First-principles data

BLYP predicts that tetragonal YHf₂NbO₈ [#119] has a conduction-band effective mass of 1.08 mₑ. TASK predicts that monoclinic C₆Cl₄O₆Ru₂ [#12] (at 2 GPa) has a conduction-band effective mass of 2.69 mₑ. MGGAC gives Cd6TiO8 [Fm-3m] (at 4 GPa) a conduction-band effective mass of 0.24 mₑ. LDA predicts that orthorhombic AgAu₃Al₄O₈ [#44] has a conduction-band effective mass of 0.59 mₑ. HSE gives CsCl-type magnesium monoxide (at 4 GPa) a conduction-band effective mass of 0.31 mₑ. MGGAC gives Mg2CdSn3O6 [Cm] (+4.5% shear strain between [100] and [010]) a conduction-band effective mass of 0.30 mₑ. HLE17 predicts that Yb2CN2Cl2 [C2/m] has a conduction-band effective mass of 1.38 mₑ. HSE12s predicts that Pb3O4 [Pbam] (-0.5% biaxial strain in the (001) plane) has a conduction-band effective mass of 0.47 mₑ. TASK predicts that monoclinic BaSCl [#12] has a conduction-band effective mass of 1.32 mₑ. GGA-PBEsol predicts that orthorhombic Cs₄Au₂PBi [#38] (remark: doubtful: two programs disagree under PBEsol) has a conduction-band effective mass of 0.47 mₑ. BLYP predicts that Pb5Sn2Se7 [Immm] (Immm order with 43% unlike pairs) (remark: doubtful: the gap is so narrow that the bands may be inverted) has a conduction-band effective mass of 0.11 mₑ. AM05 predicts that trigonal LaTaN₂O [#154] has a conduction-band effective mass of 0.33 mₑ. TASK gives hexagonal BI₃ (triiodoborane) [#176] (at 6 GPa) a conduction-band effective mass of 0.93 mₑ. HSEsol gives rhombohedral CAl₄F₆O [#160] a conduction-band effective mass of 2.00 mₑ. GGA-PBEsol gives rhombohedral MgCN₂ (magnesium carbodiimide) [#166] a conduction-band effective mass of 0.95 mₑ. LDA predicts that orthorhombic Ca₃Ti₂O₇ [#44] has a conduction-band effective mass of 1.04 mₑ.